Calculated properties

| Compound | Symmetry | System | Method | Result |
|---|---|---|---|---|
| ordered Hf₀.₅Ti₀.₅O₂ | P-1, triclinic | Ti 2p3/2 level | HSE06 | binding energy from the valence band top 455.13 eV |
| Ba4 O9 Ta2 | P6₃/m, hexagonal | Ta 4f level, reference: tantalum, in space group 229 | r2SCAN | binding energy from the valence band top 23.07 eV; binding energy shift 1.47 eV; initial state part of the shift -0.60 eV; screening part of the shift 2.07 eV |